Computed values

With PBE0, we obtain for CaNdNiTaO₆ in Pc a V/N of 12.1 Å³ per atom.
With r2SCAN, we obtain for the (11-1) surface of Li7Zn4InSi4S16 in P2 a surface energy γ of 0.23 J/m^2.
With HSE06, we obtain for gadolinium titanium niobate (GdTiNbO₆) in P2₁/c a computed direct band gap of 4.94 eV.
With r2SCAN, we obtain for nickel(II) niobate (NiNb₂O₆) in P4₂/mnm a largest atom-resolved magnetic moment of 1.64 μB, a saturation magnetisation μ_0M_s of 0.00 T and an E(lowest non-FM order) − E(FM) of -8 meV per magnetic atom.
With r2SCAN, we obtain for ordered RhIn₀.₅Ga₀.₅ in Fm3̄m a ρ_calc of 10.77 g/cm^3, an energy relative to competing phases of 68 meV per atom, a cohesive energy (E_coh) of 4.59 eV per atom and a density of states at the Fermi level of 0.50 per eV per atom.
With r2SCAN+rVV10, we obtain for Cs2Na in P63/mmc a V/N of 90.1 Å³ per atom.
Calculations on the (11-23) surface of YCdGaGe in P-3m1 with r2SCAN yield an E_vac − EF of 4.07 eV.
Calculations on HgSn₁₁Se₂₂ in P1̄ with r2SCAN+rVV10 yield a K0 of 29 GPa.
Calculations on monoclinic perovskite bismuth scandium oxide with r2SCAN, of the electrons alone, at long wavelengths yield a birefringence δ of 0.107 and a real part of the refractive index of 2.295.
With the RPA on parting layers (on PBEsol's orbitals, with r2SCAN+rVV10's spacing and relaxation), we obtain for chromium thiochloride (CrSCl) in Pmmn an exfoliation energy per unit area at the RPA level of 14.1 meV/Å².
With r2SCAN, we obtain for Cr₄GaB₄ in Immm (remark: the magnetic order is undecided) a total magnetic moment per atom of 0.09 μ_B/atom.
With r2SCAN, we obtain for YMg₇ in P4̄3m a ρ_calc of 2.22 g/cm^3, a cohesive energy (E_coh) of 2.01 eV per atom and a density of states at the Fermi level of 0.656 per eV per atom.